{"compound": "hydroxyl-covered (0001) face of alpha-Al2O3 bearing 15.3 bridged OH groups per square nanometre", "system": "C atom (in C4H12N2Zr; bonded to 3 H and N; one of 4 alike) of the adsorbed product of the step O-H* + O-Zr(NMe2)3* → (O)2Zr(NMe2)2* + HNMe2 (earlier: Zr(NMe2)4 binds at O-H and loses NMe2 as HNMe2), 0.73 nm⁻² coverage", "method": "r²SCAN ΔSCF on r²SCAN+rVV10 geometries", "remark": "not checked against measurements; the product may have lower forms", "C 1s core-level binding-energy shift relative to C bonded to 3 H and N in gaseous Zr(NMe2)4, averaged over 8 such atoms [eV]": -1.12, "initial-state part of the C 1s shift (relative to C bonded to 3 H and N in gaseous Zr(NMe2)4, a mean over 8 such atoms) [eV]": -0.39, "final-state contribution to the C 1s core-level binding-energy shift relative to C bonded to 3 H and N in gas-phase Zr(NMe2)4, averaged over 8 such atoms [eV]": -0.73}
{"compound": "clean bixbyite Y2O3(111) surface", "system": "C atom (in C5HF6O2; bonded to H and 2 C) of reacted hexafluoroacetylacetone (enol) (split into C5HF6O2 (on Y) and H (on O)), 0.52 nm⁻² coverage", "method": "HSE06 ΔSCF on r²SCAN+rVV10 geometries", "remark": "not checked against measurements; other products may be lower; less sure, as electrons probably drifted into a level that the hole pulls down", "C 1s core-level shift (CLS) referenced to C bonded to H and 2 C atoms in gas-phase hexafluoroacetylacetone (Hhfac) [eV]": -1.39}
{"compound": "hydroxylated wz-ZnO(0001) (5.6 μ-OH nm⁻²)", "system": "C atom (in C3H7O; bonded to H, O and 2 C) of reacted iPrOH (split into C3H7O (on Zn) and H (on O)), 0.92 nm⁻² coverage", "method": "PBEsol ΔSCF on r²SCAN+rVV10 geometries", "remark": "not checked against measurements; the slab has an unscreened polarization field; other products may be lower", "carbon 1s core-level binding-energy shift relative to carbon bonded to H, O and 2 carbon in gaseous 2-propanol [eV]": -2.67}
{"compound": "β-Si3N4(0001) surface with 6.0 NH2 and 6.0 NH groups per nm²", "system": "C atom (in C4H12N2Si; bonded to 2 H and N) of the adsorbed product of the step N-SiH(NMe2)2* + H → N-SiH(NMe2)(NMeCH2)* + H2 (earlier: SiH(NMe2)3 binds at N-H and loses NMe2 as HNMe2), 0.67 nm⁻² coverage", "method": "PBEsol ΔSCF on r²SCAN+rVV10 geometries", "remark": "not checked against measurements; the product may have lower forms; less sure, as electrons probably drifted into a level that the hole pulls down; about the mean of a spin-split line", "chemical shift ΔE_b of the C 1s core level relative to C with 3 H and one N as bonded neighbours in an isolated HSi(NMe2)3 molecule [eV]": -2.45}
{"compound": "pristine TiN (100) facet", "system": "C atom (in C6H18N3Sn; bonded to 3 H and N; one of 6 alike) of the adsorbed product of the step Sn(NMe2)4 → Sn(NMe2)3* + NMe2*, 0.86 nm⁻² coverage", "method": "RPBE ΔSCF on r²SCAN+rVV10 geometries", "remark": "not checked against measurements; the product may have lower forms; the hole is probably overscreened in this small cell", "work-function-corrected C 1s binding energy shift (adsorbate-free surface Φ added) from C bonded to 3 H and N in tetrakis(dimethylamido)tin(IV) vapour [eV]": -2.02}
{"compound": "4H-SiC(0001), with one OH on each top Si atom", "system": "C atom (in CHF2; bonded to H and 2 F, and to O of the surface) of reacted CF2 (turned into CHF2 (with H from the slab, on O)), coverage 1.02 per nm²", "method": "HSE06 ΔSCF on r²SCAN+rVV10 geometries", "remark": "not checked against measurements; an idealized termination; other products may be lower", "ΔBE(C 1s) vs. gas-phase CF2 (reference C bonded to 2 F) [eV]": -2.59}
{"compound": "pristine GaAs (110) facet", "system": "C atom (bonded to H and 2 C, and to Ga of the surface) of intact adsorbed MgCp2, 0.74 nm⁻² coverage", "method": "r²SCAN ΔSCF on r²SCAN+rVV10 geometries", "remark": "not checked against measurements; partly dissociated, with a bond stretched by over 18%", "shift in carbon 1s binding energy from that of carbon bonded to H, 2 C and Mg in gaseous bis(cyclopentadienyl)magnesium [eV]": -0.98, "initial-state part of the C 1s binding-energy shift relative to C bonded to H, 2 C and Mg in gas-phase MgCp2 [eV]": 0.83, "final-state effect on the C 1s BE shift, referenced to C bonded to H, 2 C and Mg in the gas-phase MgCp2 molecule [eV]": -1.81}
{"compound": "α-cristobalite SiO2(101) with 4.9 Si-H per nm²", "system": "C atom (in C5H9O2; bonded to 3 H and C; one of 2 alike) of reacted acetylacetone (enol) (turned into C5H9O2 (with H from the slab, on Si)), coverage 0.61 per nm²", "method": "PBEsol ΔSCF on r²SCAN+rVV10 geometries", "remark": "not checked against measurements; other products may be lower", "C 1s core-level shift relative to C bonded to 3 H and C in gas-phase Hacac, averaged over 2 such atoms [eV]": -1.04}